Simulation summary

formula & space group & observed & method & bulk modulus [GPa] \\
\hline
Ag8 F48 Re1 V7 & R-3, #148 & - & r2SCAN & 17 \\
Ba2BiInS5 & Cmc21 & - & r2SCAN & 43 \\
Al1 Fe1 Mn1 & Pmmm, #47 & - & r2SCAN & 117 \\
Cu1 Si64 & R-3m, #166 & - & r2SCAN & 97 \\
As2 S1 Te2 & R-3m, #166 & - & r2SCAN+rVV10 & 37 \\
C4 Ga1 Ti6 & Pmmn, #59 & - & r2SCAN & 178 \\
Ba2 Cu1 Ga1 & R3m, #160 & - & r2SCAN+rVV10 & 15 \\
Ag1 Pt7 & Fm-3m, #225 & - & r2SCAN & 249 \\
Al3BC3 & P63cm & Al3BC3 (phase not stated): bulk modulus = 123 GPa (ceramic) & r2SCAN & 159 \\
Ag5 Ba2 Zn5 & Amm2, #38 & - & r2SCAN+rVV10 & 60 \\
Pd4Cu5Sb & P-1 & - & r2SCAN & 160 \\
TaMoN & P4/nmm & - & r2SCAN & 323 \\